First-principles data

With B2GP-PLYP-D3(BJ)//ωB97X-D3(BJ), we obtain for gaseous iPrCp (name: isopropylcyclopentadienyl radical) (remark: not checked against measurements) a vertical ionization energy of 7.96 eV, an adiabatic IP (cation undergoes rearrangement) of 7.01 eV, an E(neutral) − E(anion) with both at the neutral equilibrium geometry of 1.55 eV and a VDE (anion) of 1.97 eV.
Calculations on gaseous TMCTS (name: 2,4,6,8-tetramethylcyclotetrasiloxane) with r2SCAN-D4//ωB97X-D3(BJ) (remark: this method's mean absolute error is over its lab check's limit) yield a vertical ionization energy of 9.10 eV.
Calculations on gaseous SiF(NH2)2 (name: diamidofluorosilicon) with ωB97M-V//ωB97X-D3(BJ) (remark: not checked against measurements) yield a vertical ionization energy of 7.85 eV, an adiabatic ionization energy of 6.21 eV, an E(neutral) − E(anion) with both at the neutral equilibrium geometry of 0.54 eV, an EA (adiabatic) of 1.24 eV and a VDE (anion) of 2.21 eV.
Calculations on gaseous GaMe(PH3) (name: methyl(phosphine)gallium) with CCSD(T)//ωB97X-D3(BJ) (remark: not checked against measurements) yield a vertical ionization energy of 7.46 eV and an adiabatic ionization energy of 7.04 eV.
Calculations on gaseous SbOCl (name: chlorooxoantimony) with B2GP-PLYP-D3(BJ)//ωB97X-D3(BJ) (remark: not checked against measurements) yield a vertical ionization energy of 10.53 eV, an adiabatic ionization energy of 10.13 eV, an E(neutral) − E(anion) with both at the neutral equilibrium geometry of 1.57 eV, an EA (adiabatic) of 1.86 eV and a VDE (anion) of 1.92 eV.
With r2SCAN-D4//ωB97X-D3(BJ), we obtain for gaseous SbCl2(NMe2) (name: dichloro(dimethylamido)antimony) (remark: not checked against measurements) a vertical ionization energy of 8.55 eV, an adiabatic ionization energy of 7.89 eV, an EA (adiabatic) of 1.52 eV and a VDE (anion) of 2.80 eV.
Calculations on gaseous Mo(CO)3 (name: tricarbonylmolybdenum) with PBE0-D3(BJ)//ωB97X-D3(BJ) yield a vertical ionization energy of 8.30 eV and an adiabatic ionization energy of 8.08 eV.
Calculations on gaseous SrO (name: strontium monoxide) with CCSD(T)//ωB97X-D3(BJ) (remark: not checked against measurements) yield a vertical ionization energy of 6.55 eV, an adiabatic ionization energy of 6.49 eV, an E(neutral) − E(anion) with both at the neutral equilibrium geometry of 0.66 eV, an EA (adiabatic) of 0.73 eV and a VDE (anion) of 0.74 eV.
Calculations on gaseous ScS (name: scandium monosulfide) with ωB97M-V//ωB97X-D3(BJ) (remark: not checked against measurements) yield a vertical ionization energy of 6.56 eV, an adiabatic ionization energy of 6.54 eV, an E(neutral) − E(anion) with both at the neutral equilibrium geometry of 1.60 eV, an EA (adiabatic) of 1.66 eV and a VDE (anion) of 1.69 eV.
Calculations on gaseous SiH2Et2 (name: diethylsilane) with PBE0-D3(BJ)//ωB97X-D3(BJ) (remark: not checked against measurements) yield a vertical ionization energy of 9.93 eV and an adiabatic ionization energy of 9.12 eV.
Calculations on gaseous SiFBr3 (name: tribromofluorosilane) with r2SCAN-D4//ωB97X-D3(BJ) (remark: this method's mean absolute error is over its lab check's limit) yield a vertical ionization energy of 10.36 eV.
Calculations on gaseous ZrI2 (name: zirconium diiodide) with r2SCAN-D4//ωB97X-D3(BJ) yield a vertical ionization energy of 7.34 eV.
With CCSD(T)//ωB97X-D3(BJ), we obtain for gaseous [LiF]2 (name: lithium fluoride dimer) (remark: not checked against measurements) a vertical ionization energy of 12.52 eV and an adiabatic ionization energy of 10.72 eV.
Calculations on gaseous CClBr (name: bromochloromethylene) with CCSD(T)//ωB97X-D3(BJ) yield a vertical ionization energy of 9.76 eV and an adiabatic ionization energy of 9.03 eV.
Calculations on gaseous Zr(SiH3)Cl3 (name: trichloro(silyl)zirconium) with r2SCAN-D4//ωB97X-D3(BJ) (remark: not checked against measurements) yield a vertical ionization energy of 9.34 eV, an adiabatic ionization energy of 8.73 eV, an E(neutral) − E(anion) with both at the neutral equilibrium geometry of 1.30 eV, an EA (adiabatic) of 1.76 eV and a VDE (anion) of 2.09 eV.
Calculations on gaseous Ga(NH3) (name: amminegallium) with PBE0-D3(BJ)//ωB97X-D3(BJ) (remark: not checked against measurements) yield a vertical ionization energy of 5.02 eV, an adiabatic ionization energy of 5.02 eV, an adiabatic EA with the anion optimized to a complex of weakly interacting fragments of 0.15 eV and a vertical detachment energy of the anion (weakly bound fragments) of 0.50 eV.
With r2SCAN-D4//ωB97X-D3(BJ), we obtain for gaseous MgI (name: magnesium monoiodide) (remark: not checked against measurements) a vertical ionization energy of 7.54 eV, an adiabatic ionization energy of 7.52 eV, an E(neutral) − E(anion) with both at the neutral equilibrium geometry of 1.34 eV, an EA (adiabatic) of 1.56 eV and a VDE (anion) of 1.63 eV.
With ωB97M-V//ωB97X-D3(BJ), we obtain for gaseous ZnCl2 (name: zinc dichloride) a vertical ionization energy of 11.76 eV.
With B2GP-PLYP-D3(BJ)//ωB97X-D3(BJ), we obtain for gaseous TeOF4 (name: tetrafluorooxotellurium) (remark: not checked against measurements) a vertical ionization energy of 12.87 eV, an adiabatic ionization energy of 11.98 eV, an E(neutral) − E(anion) with both at the neutral equilibrium geometry of 2.17 eV and a VDE (anion) of 5.07 eV.
Calculations on gaseous WF5 (name: tungsten pentafluoride) with B2GP-PLYP-D3(BJ)//ωB97X-D3(BJ) (remark: not checked against measurements) yield a vertical ionization energy of 9.43 eV, an adiabatic ionization energy of 8.99 eV, an E(neutral) − E(anion) with both at the neutral equilibrium geometry of 1.57 eV, an EA (adiabatic) of 2.27 eV and a VDE (anion) of 3.11 eV.
With B2GP-PLYP-D3(BJ)//ωB97X-D3(BJ), we obtain for gaseous InBr2I (name: dibromoiodoindium) (remark: not checked against measurements) a vertical ionization energy of 9.98 eV, an adiabatic ionization energy of 9.65 eV and an EA (adiabatic) of 2.40 eV.
Calculations on gaseous RhO3 (name: rhodium trioxide) with r2SCAN-D4//ωB97X-D3(BJ) (remark: not checked against measurements) yield a vertical ionization energy of 11.23 eV.
With r2SCAN-D4//ωB97X-D3(BJ), we obtain for gaseous TeCl(OiPr) (name: chloro(isopropoxo)tellurium) (remark: not checked against measurements) a vertical ionization energy of 8.13 eV, an E(neutral) − E(anion) with both at the neutral equilibrium geometry of 0.50 eV, an EA (adiabatic) of 2.07 eV and a VDE (anion) of 3.08 eV.
Calculations on gaseous Si(CF3) (name: (trifluoromethyl)silicon) with B2GP-PLYP-D3(BJ)//ωB97X-D3(BJ) (remark: not checked against measurements) yield a vertical ionization energy of 8.44 eV, an adiabatic IP (cation undergoes rearrangement) of 6.55 eV, an E(neutral) − E(anion) with both at the neutral equilibrium geometry of 1.64 eV and a VDE (anion) of 1.91 eV.
With CCSD(T)//ωB97X-D3(BJ), we obtain for gaseous Hf(NMe2)(OMe) (name: (dimethylamido)(methoxo)hafnium) (remark: not checked against measurements) a vertical ionization energy of 6.38 eV and an adiabatic ionization energy of 6.07 eV.
With CCSD(T)//ωB97X-D3(BJ), we obtain for gaseous InH3(OMe2) (name: (dimethyl ether)trihydridoindium) (remark: not checked against measurements) a vertical ionization energy of 9.72 eV, an adiabatic EA with the anion optimized to a complex of weakly interacting fragments of 0.15 eV and a vertical detachment energy of the anion (weakly bound fragments) of 1.35 eV.
With CCSD(T)//ωB97X-D3(BJ), we obtain for gaseous RuCl (name: ruthenium monochloride) (remark: not checked against measurements; includes a large, rough spin-orbit shift) a vertical ionization energy of 8.22 eV, an adiabatic ionization energy of 8.12 eV and an EA (adiabatic) of 1.57 eV.
Calculations on gaseous TaFCl2 (name: dichlorofluorotantalum) with ωB97M-V//ωB97X-D3(BJ) (remark: not checked against measurements; a ground state's spin is unsure; spin-contaminated) yield a vertical ionization energy of 7.99 eV, an adiabatic ionization energy of 7.87 eV, an E(neutral) − E(anion) with both at the neutral equilibrium geometry of 0.95 eV and an EA (adiabatic) of 1.13 eV.
With ωB97M-V//ωB97X-D3(BJ), we obtain for gaseous GeCl2(NMe2)2 (name: dichlorobis(dimethylamino)germane) (remark: not checked against measurements) a vertical ionization energy of 8.75 eV, an adiabatic ionization energy of 8.03 eV, an EA (adiabatic) of 0.92 eV and a VDE (anion) of 2.66 eV.
Calculations on gaseous GeH2(OH2) (name: aquadihydridogermanium) with PBE0-D3(BJ)//ωB97X-D3(BJ) (remark: not checked against measurements) yield a vertical ionization energy of 8.38 eV, an adiabatic ionization energy of 7.65 eV, an adiabatic EA with the anion optimized to a complex of weakly interacting fragments of 1.09 eV and a vertical detachment energy of the anion (weakly bound fragments) of 1.59 eV.
Calculations on gaseous MoEtCl (name: chloro(ethyl)molybdenum) with B2GP-PLYP-D3(BJ)//ωB97X-D3(BJ) (remark: not checked against measurements) yield a vertical ionization energy of 7.85 eV, an adiabatic ionization energy of 7.63 eV, an adiabatic electron affinity (rearranged anion) of 1.04 eV and an anion VDE (rearranged anion structure) of 2.39 eV.
With CCSD(T)//ωB97X-D3(BJ), we obtain for gaseous InH3(PH3) (name: trihydrido(phosphine)indium) (remark: not checked against measurements) a vertical ionization energy of 9.81 eV, an ionization energy (adiabatic, cation in loosely held pieces) of 7.39 eV, an adiabatic EA with the anion optimized to a complex of weakly interacting fragments of 0.30 eV and a vertical detachment energy of the anion (weakly bound fragments) of 1.30 eV.